- reaction Ir(acac)2* + O* → Ir(acac)* + CH3C(O)2CHC(CH3)O* on Ir(111), acac: acetylacetonate: RPBE//rev-vdW-DF2 (remark: the saddle is only one stage's, and another may be higher; a lower path, on which other bonds change too, may exist; a much lower path may exist; DFT didn't follow the whole path) barrier height from the separately adsorbed reactants 2.66 eV
- elementary step MoO2Cl2* + Si* → MoO2Cl* + SiCl* on Mo(111): r2SCAN+rVV10//rev-vdW-DF2 (remark: the same calculation in rev-vdW-DF2 missed its lab check; the top lies below the separated reactants or products) barrier height from the separately adsorbed reactants 0.63 eV
- reaction TiCpCl3* + H* → TiCl3* + CpH* on N/Ti-terminated TiN(100): rev-vdW-DF2 (remark: this method missed its lab check; the saddle is only one stage's, and another may be higher; a lower minimum lies just before the saddle; DFT didn't follow the whole path) barrier height from the separately adsorbed reactants 0.05 eV
- elementary step C2H5* + O* → C2H4* + OH* on Ru(10-11): RPBE//rev-vdW-DF2 (remark: a lower path, on which other bonds change too, may exist) barrier height from the separately adsorbed reactants 1.37 eV
- reaction Rh(acac)(cod)* + O* → Rh(CH3C(O)CHC(CH2)O)(cod)* + OH* on Rh(111), acac: acetylacetonate, cod: 1,5-cyclooctadiene: RPBE//rev-vdW-DF2 barrier height from the separately adsorbed reactants 1.06 eV
- RuH2(PF3)4* + H* → RuH(PF3)4* + H2* on Ru/Si-terminated CsCl-type RuSi(110): r2SCAN+rVV10//rev-vdW-DF2 (remark: the same calculation in rev-vdW-DF2 missed its lab check; only an estimate, as no saddle converged) barrier height from the separately adsorbed reactants 0.36 eV
- conversion of adsorbed AlH(CH3)2 and adsorbed RhCl3 into adsorbed AlH(CH3)2Cl and adsorbed RhCl2 on Al/Rh-terminated RhAl(110): r2SCAN+rVV10//rev-vdW-DF2 (remark: the same calculation in rev-vdW-DF2 missed its lab check; a bond is so stretched that an adsorbate may be little more than its pieces; the saddle is only one stage's, and another may be higher; DFT didn't follow the whole path) barrier height from the separately adsorbed reactants 0.23 eV
- reaction Ni(tmeda)(C2H5)Cl* + H* → Ni(tmeda)Cl* + C2H6* on Al/Ni-terminated NiAl(110), tmeda: tetramethylethylenediamine: RPBE//rev-vdW-DF2 (remark: further bonds break past the saddle) barrier height from the separately adsorbed reactants 0.86 eV
- the reaction cyclo[C(CHCH2)CHCHCHCH]* + O* → cyclo[C(CHCH)CHCHCHCH]* + OH* on Co(0001): r2SCAN+rVV10//rev-vdW-DF2 (remark: the same calculation in rev-vdW-DF2 missed its lab check) barrier height from the separately adsorbed reactants 0.85 eV
- the reaction CH2NC(CH3)NC* + O* → CHNC(CH3)NC* + OH* on Ni(111): optB88-vdW//rev-vdW-DF2 (remark: the same calculation in rev-vdW-DF2 missed its lab check) barrier height from the separately adsorbed reactants 1.28 eV
- elementary step CHCHCCHO* + O* → CHCHCCO* + OH* on Cu(111): rev-vdW-DF2 (remark: this method missed its lab check) barrier height from the separately adsorbed reactants 1.40 eV
- the reaction WCl5* + AlH2* → WCl4* + AlH2Cl* on W(110): optB88-vdW//rev-vdW-DF2 (remark: the same calculation in rev-vdW-DF2 missed its lab check; the barrier may be far too high, as the path may not begin at the reactant's lowest pose; only an estimate, as no saddle converged) barrier height from the separately adsorbed reactants 0.67 eV
- reaction AlCl3* + CuCl* → AlCl4* + Cu* on the Al-terminated θ-CuAl2(001) surface: rev-vdW-DF2 (remark: this method missed its lab check; the surface itself rearranges) barrier height from the separately adsorbed reactants 0.63 eV
- step in which adsorbed Sc(C2H5)Cl2 and adsorbed H react to give adsorbed ScCl2 and adsorbed C2H6 on Al/Sc-terminated Al3Sc(111): rev-vdW-DF2 (remark: this method missed its lab check) barrier height from the separately adsorbed reactants 1.30 eV
- reaction Ti(N(CH3)2)3(Cp)* + H* → Ti(N(CH3)2)3* + CpH* on Al-terminated γ-TiAl(110): rev-vdW-DF2 (remark: this method missed its lab check; the program warned about an electronic state; only an estimate, as no saddle converged) barrier height from the separately adsorbed reactants 1.85 eV
- reaction SiH4* + Br* → SiH3* + HBr* on Si-terminated ZrSi2(021) (axes c < a < b): optB88-vdW//rev-vdW-DF2 (remark: the same calculation in rev-vdW-DF2 missed its lab check; a lower path, on which other bonds change too, may exist) barrier height from the separately adsorbed reactants 1.86 eV
- reaction H2O* + O* → 2 OH* on Sc/Si-terminated ScSi(010) (axes c < a < b): rev-vdW-DF2 (remark: this method missed its lab check; the program warned about an electronic state; a lower minimum lies just before the saddle; the top lies below the separated reactants or products) barrier height from the separately adsorbed reactants -0.23 eV